First-principles data

With r²SCAN, we obtain for tin at the Σ3 (111) coherent twin boundary with a [1-10] tilt axis in fcc rhodium (number of solute atoms per unit GB area = 1.33 nm⁻²) (remark: this method missed its lab check; the solute's site lies off the boundary plane) a strongest-binding-site segregation energy, relative to the most stable site in bulk Rh (negative if bound) of -0.04 eV. With RPBE, we obtain for germanium diffusion along the CSL heterointerface of Rh(111) and Al-terminated α-phase Al2O3(0001) (3:1 surface unit cells, twist angle 30°, in-plane strain in Al2O3 of -2.2% and -2.2%) (remark: the same calculation in r2SCAN missed its lab check; an idealized interface; the cell's two interfaces act on each other across the thin layer) a segregation energy referenced to the solute's lowest-energy site in bulk Rh (negative values favor segregation) of -0.30 eV. With RPBE, we obtain for Cl diffusion along the coincidence interface of Rh(111) with TiN(001) (matched at 16:11 surface cells, rotated by 4.3°, TiN strained by 2.4% and -0.8%) (remark: the same calculation in r2SCAN missed its lab check; an idealized interface) a segregation energy referenced to the solute's lowest-energy site in bulk Rh (negative values favor segregation) of -1.63 eV. Calculations on Cu diffusion along the coincidence-site-lattice interface between Rh(111) and O-terminated α-quartz SiO2(0001) (13:4 surface unit cells, twist angle 13.9°, in-plane strain in SiO2 of -1.5% and -1.5%) with RPBE (remark: the same calculation in r2SCAN missed its lab check; an idealized interface) yield a segregation energy referenced to the solute's lowest-energy site in bulk Rh (negative values favor segregation) of -0.63 eV.